{"formula": "Zr8Si3Ge", "sg": "P422", "xc": "DFT-PBEsol", "enthalpy of formation [eV atom⁻¹]": -0.84}
{"formula": "MoVFeAl", "sg": "P4mm", "xc": "SevenNet-0 (machine-learned potential)", "lowest optical phonon frequency at Γ (imaginary shown as negative) [cm⁻¹]": 86.16}
{"formula": "Ti2InAl", "sg": "P4/mmm", "xc": "PET-OMat-S (machine-learned potential)", "lowest optical phonon frequency at Γ (imaginary shown as negative) [cm⁻¹]": 109.9}
{"formula": "LiLa2CuO2Te2", "sg": "P-4m2", "xc": "DFT-PBEsol", "remark": "doubtful: two programs disagree under PBEsol", "birefringence n∥ − n⊥ relative to the optic axis": -0.148}